Calculated properties

CHF3 adsorbed on fluorinated α-Al2O3(0001), with 15.3 bridging F per nm² (coverage 0.73 per nm², intact) was studied in r²SCAN+rVV10, where its min. nonbonded d(H···F), H in adsorbate, F in surface equals 2.44 Å, its largest adsorption-induced change in C-F bond length equals 0.004 Å and its largest adsorption-induced change in C-H bond length equals -0.002 Å.